Calculated properties

compound & symmetry & system & method & remark & result \\
\hline
K$_2$AlF$_6$ & - & film, in (10$\bar{1}$0) orientation,, about 10 Å thick (on the ordered crystal's own axes) & TM & - & work function 7.42 eV \\
KPuCO$_5$ & P6$_3$/mmc & neutral missing O atom (V$_{\mathrm{O}}$) (1-fold site), 48-atom cell & DFT-PBEsol & - & mean outward shift of the defect site's first shell of neighbours 0.058 Å; largest shift of a host atom 0.192 Å \\
BiSb$_5$SeTe$_8$ & Cm & 2D form, 2 layers & DFT (LDA) & doubtful & electron affinity 4.57 eV \\
Ti$_2$Pd$_3$In & P$\bar{3}$m1 & Pd-site Zn (Zn$_{\mathrm{Pd}}$) (next to 1 In, 6 Pd and 7 Ti), 1 in 18 & DFT (r2SCAN) & - & lattice constant a 4.498 Å; lattice constant c 11.16 Å; mean distance from the doped site to its 14 nearest neighbours 2.864 Å; change in volume per atom -0.026 % \\
YNi2Ga & P63/mmc & neutral C interstitial, 32-atom cell, from the pure elements & r2SCAN+rVV10 & - & formation energy 0.55 eV \\
rock-salt ScS & Fm-3m & Li substituting for Sc, 12.5% Li & DFT (r2SCAN) & - & density of states within about 0.4 eV of the Fermi level 0.452 states/eV per atom \\
HfTi$_6$SiC$_4$ & P$\bar{6}$m2 & neutral missing Ti atom (V$_{\mathrm{Ti}}$) (site 2 of 3), 48-atom cell & DFT (r2SCAN) & - & density of states within about 0.4 eV of the Fermi level 0.423 states/eV per atom \\
VPd$_6$CuAu & Cm & - & hybrid DFT (HSE06) & - & theoretical band gap 0.00 eV \\
Hf2Ta3Si4 & P21/c & (010) surface, 10.2 Å film & DFT-PBEsol & - & surface energy 2.77 J/m² \\
(100) V$_2$AuS$_4$ surface & Imm2 & 4.7 Å film & hybrid DFT (HSE06) & - & density of states within about 0.2 eV of the Fermi level 0.252 states/eV per atom \\
MoP & P6$_3$/mmc & neutral native P interstitial (P$_{\mathrm{i}}$), under +1% of biaxial strain in the (0001) plane, 36-atom cell, P-rich & DFT-PBEsol & - & formation energy 3.37 eV \\
(110) RhAuCuZn surface & F$\bar{4}$3m & 10.6 Å film & DFT (r2SCAN) & - & surface energy 1.54 J/m² \\
(010) Cr$_4$Ni surface & Fmmm & 7.7 Å film & optB86b-vdW & - & theoretical band gap 0.00 eV \\
(100) ZrIrAs surface & Imm2 & 8.3 Å film & SevenNet-l3i5 (machine-learned potential) & - & surface energy 1.40 J/m² \\
UReB4 & Cmmm & - & DFT (LDA) & - & density of states within about 0.4 eV of the Fermi level 0.737 states/eV per atom \\
(110) CaNbRh$_2$ surface & P4/mmm & 6.7 Å film & r2SCAN+D3(BJ) & - & work function 3.65 eV \\